First-principles data

r2SCAN+rVV10 gives Cu2HgSnTe2Se2 (space group C2, no. 5) a ΔEf of -0.2 eV atom⁻¹.

r2SCAN predicts that Sr2Au6Ga3 (space group R-3c, no. 167) has a volume increase of the H-filled structure relative to the unfilled host of 5.0 %, an average binding energy per H atom in the voids of -0.34 eV, a hydrogen uptake in atoms per formula unit of 3, a decomposition energy after filling with hydrogen (negative if stable) of 73 meV/atom and an average volume change per H atom added of 3.83 Å³.

r2SCAN with spin-orbit coupling in second variation predicts that L10 MnPd (space group P4/mmm, no. 123) has an orbital magnetic moment of the most magnetic atom (r2SCAN) of 0.003 Bohr magnetons.

r2SCAN predicts that Sc3S2 (space group R-3m, no. 166) has a volumetric mass density of 3.35 g cm⁻³, a formation energy with respect to competing phases of 68 meV/atom, a cohesive energy per atom of 5.23 eV atom⁻¹ and a N(EF) of 0.54 per eV per atom.

AFQMC on cohesion (against r2SCAN+rVV10) gives CsBaBr3 (space group R3c, no. 161) an AFQMC correction to the cohesive energy of -0.07 eV atom⁻¹.

r2SCAN+U gives Ca2FeAlO5 (space group Ima2, no. 46) a ΔEf of -2.9 eV atom⁻¹. Experiment gives it a formation enthalpy of -5070 kJ/mol for Ca4Al2Fe2O10 (298 K).

r2SCAN+DMFT at 600 K with a fixed double counting gives Fe2Ir (space group I4/mmm, no. 139) (double counting: fixed, bands: r2scan, kelvin: 600) a percentage of magnetic-ion-derived states at the poorer edge of the DMFT gap Eg, reported as 0 if Eg is zero or set by a wide band of 0.00 % and a site-averaged persistent magnetic moment μ_Fe in DMFT of 2.26 Bohr magnetons.

PBEsol+DMFT at 600 K predicts that double perovskite Ba2MnMoO6 has a percentage of magnetic-ion-derived states at the poorer edge of the DMFT gap Eg, reported as 0 if Eg is zero or set by a wide band of 0.00 %.

r2SCAN+rVV10 gives RbLiTe (space group P4/nmm, no. 129) a net magnetic moment μ of 0.0 Bohr magnetons per atom.

r2SCAN gives MnCoAl2 (space group Fm-3m, no. 225) (non-spin-polarized) a volumetric mass density of 5.96 g cm⁻³, a cohesive energy per atom of 3.94 eV atom⁻¹ and a N(EF) of 1.647 per eV per atom.

r2SCAN+rVV10 gives PdCrTe4 (space group P2/m, no. 10) a largest site-resolved magnetic moment of 3.02 Bohr magnetons, a magnetization of 0.00 T, a Fermi-level spin polarization magnitude of 0.00 % and a FM stabilisation energy against the most favourable competing order of -23.5 meV per magnetic atom.

r2SCAN predicts that anti-Ruddlesden-Popper Ca4Sb2O (space group I4/mmm, no. 139) has a ΔEf of -1.9 eV atom⁻¹.

r2SCAN gives the Sc2FeRu2Rh3B2 (130) surface (space group Pbam, no. 55) a γ_surf of 2.5 J/m^2.

AFQMC on cohesion (with the RPA's size correction) predicts that YScO2(O2) (space group Cm, no. 8) has an atomisation energy per atom calculated with AFQMC of 6.349 eV atom⁻¹ and a fraction of the cohesive energy due to electron correlation of 34 %.

r2SCAN gives wurtzite CdTe (space group P63mc, no. 186) a G-modulus of 14 GPa and an E of 37 GPa. In experiments on CdTe (F-43m), the shear modulus is 14.2 GPa. In experiments on CdTe (zincblende, F-43m), the Young's modulus is 37 GPa.

a photovoltaic cell's simulation (drift-diffusion, with G0W0's gap and AMSET on r2SCAN's bands) predicts that ordered Mg0.5Hg0.5S (space group Pmn21, no. 31) (light: 450, lifetime: 1, gap: G0W0, bands: semilocal) has a laser power converter efficiency at a wavelength of 450 nm of 51.9 %, a PV cell open circuit voltage under laser light (λ = 450 nm) of 1.68 V, an Isc per watt of incident laser power at 450 nm of 360 mA/W and a fill factor under 450 nm laser illumination of 86 %.

r2SCAN predicts that the (130) surface of Pr4Mg5Ge6 (space group Cmc21) has a γ_surf of 1.0 J/m^2.

r2SCAN predicts that Na2(BH4)F (space group R3m, no. 160) has an average volume per atom of 10 A^3/atom.

r2SCAN predicts that Co8Pt3 (space group I4/mmm) has a G-modulus of 101 GPa and an E of 262 GPa.

r2SCAN predicts that the Fe8Co2Ga (310) surface (space group C2/m, no. 12) has a work function of 4.1 eV.

r2SCAN predicts that Cs2CuMnCl6 (space group I4/mmm, no. 139) has a largest site-resolved magnetic moment of 4.17 Bohr magnetons, a magnetization of 0.18 T and a FM stabilisation energy against the most favourable competing order of 3 meV per magnetic atom.

r2SCAN gives a (001)-oriented surface of YAP (YAlO3) a γ_surf of 1.8 J/m^2.

r2SCAN+U gives Sr3Cr2O7 (space group I4/mmm, no. 139) a theoretical band gap of 0.7 eV.

r2SCAN predicts that the LiZn2GaSe4 (101) surface (space group I-42m, no. 121) has a γ_surf of 0.5 J/m^2.

r2SCAN+U gives Cu3Nb2O8 (space group P-1, no. 2) a net magnetic moment μ of 0.0 Bohr magnetons per atom.

derived from the Wannier-Mott model (on r2SCAN's masses and permittivity) and from G₀W₀@r2SCAN gives PbB2Se4 (space group I422, no. 97) a S1 exciton binding energy normalized to the lowest direct G₀W₀ bandgap of 2.26 %.

r2SCAN+rVV10 gives the In2SnS (211) surface (space group I-42d, no. 122) a γ_surf of 0.6 J/m^2.

r2SCAN+rVV10 gives norbergite (Mg3SiO4F2) a ΔEf of -3.4 eV atom⁻¹.

HSE06 predicts that BaPdS2 (space group Cmcm, no. 63) has a theoretical Eg (direct) of 1.31 eV and a theoretical band gap in the presence of spin-orbit coupling of 1.31 eV.

HSE06 predicts that Ag2BeSnTe4 (space group I-42m, no. 121) has a theoretical Eg (direct) of 0.30 eV.

r2SCAN predicts that Na7O2Cl3 (space group I4/mmm, no. 139) has a bulk modulus of 33 GPa.

r2SCAN gives M'-YbTaO4 a bulk modulus of 156 GPa.